First-principles data

formula	symmetry	system	method	remark	result
tetragonal Au1 Rh1 V1	I4mm	in the NbRhAu lattice	revTPSS	-	magnetic moment 0.2 μB per atom
cubic P4 Sn3	P-43m	-	DFT-r2SCAN	-	hole mass (harmonic mean over directions) 0.408 m_e; median energy of the optical transitions 3.832 eV
hexagonal Fe1 Re3	P6₃/mmc	-	optPBE-vdW	-	density of states within about 0.2 eV of the Fermi level 1.022 states/eV per atom; spin polarisation near the Fermi level -0.29 %
Nb2IrCo	R-3m	-	DFT-PBEsol	-	highest zone-centre vibration of the computed cell 179.5 cm⁻¹; largest spin moment on one atom 1.226 μB; spin polarisation near the Fermi level 1.10 %
hexagonal trichloroborane	P6₃/m	under an applied pressure of 8 GPa	PET-OMat-S+D3(BJ) (machine-learned potential)	-	shear modulus (Hill average) 20.29 GPa; Young's modulus (Hill average) 53.13 GPa; elastic constant C11 91.93 GPa; elastic constant C12 27.68 GPa; elastic constant C13 26.78 GPa; elastic constant C33 74.12 GPa
trigonal Hg1 Se1 Si1	P3m1	under an applied pressure of 3 GPa	DFT-PBEsol	-	volume 20 Å³ per atom
orthorhombic Al1 Cu1 Ir1 Ni1	Pmmm	-	DFT-PBEsol	-	lowest optical phonon at the zone centre (negative if imaginary) 70.01 cm⁻¹
cubic Al1 Co2 Ni1	Fm-3m	uniaxially strained by -1.6% along [111]	MEAM (force field)	-	volume 11 Å³ per atom
tetragonal Ga1 Nb1 Zr1	I4/mmm	-	PET-OMAD-S (machine-learned potential)	-	elastic constant C44 50.86 GPa; Poisson's ratio (Hill average) 0.357
hexagonal H1 I1 O1 Sr1	P6₃mc	-	mBEEF	doubtful: it includes the strain energy of another functional's geometry	formation energy -2.1 eV per atom
orthorhombic Mg4 S7 Sn3	Imm2	under an applied pressure of 0.5 GPa	r²SCANh	-	computed smallest direct gap 1.207 eV
In2Al5P7	R3m	-	PET-OMAD-S (machine-learned potential)	-	volume 22 Å³ per atom
rhombohedral Mn3 Se2 Sn2	R-3m	FM state	DFT-HSE06	-	largest spin moment on one atom 3.490 μB
orthorhombic Ge2 H6 O2 S1	Cmcm	uniaxial ε_[010] = -2.25%, ε⊥ = 0	evGW0@r²SCAN	-	computed smallest direct gap 5.628 eV
monoclinic Hf3 S5 Se1	Cm	strained +1.5% in shear between [010] and [100]	HLE17	-	hole mass (harmonic mean over directions) 0.409 m_e
rhombohedral Co1 Ru3 Sc2	R-3m	uniaxial ε_[0001] = +2%, ε⊥ = 0	DFT (LDA)	-	computed band gap 0.0 eV
monoclinic In4 Pb1 Pd6 Sn1	C2/m	-	DFT-r2SCAN	-	volume 18 Å³ per atom
hexagonal Co3 Ni1	P6₃/mmc	under an applied pressure of 8 GPa	MEAM (force field)	-	enthalpy relative to the P-6m2 structure -2.97 meV/atom
orthorhombic Cd3 Mg2 Se4 Te1	Imm2	-	DFT-PBEsol	-	computed band gap 0.9 eV
rhombohedral Pt1 Rh4 Si2	R-3m	-	DFT-HSE06	-	volume 14 Å³ per atom
cubic Cu2 Ge1	Fm-3m	-	SevenNet-0 (machine-learned potential)	-	bulk modulus 103 GPa
tetragonal Ag1 H4 N1 Se4 W1	I-4	in the AgH₄WNS₄ lattice	HSE06+D3	-	mean distance to the nearest neighbour 1.760 Å; mean distance from the Se site to its first shell of neighbours 2.325 Å
tetragonal Al2 Ga5 Sb7	I-4m2	uniaxially strained by -1.2% along [001]	DFT-r2SCAN	-	computed smallest direct gap 0.690 eV
tetragonal Al4 Cu3 La2 Mg1	P-4m2	-	DFT (LDA)	-	density of states within about 0.2 eV of the Fermi level 0.726 states/eV per atom